{"formula": "Ga2Al4N5P", "sg": "P3m1, #156", "xc": "PET-OMat-S (machine-learned potential)", "bulk modulus [GPa]": 151}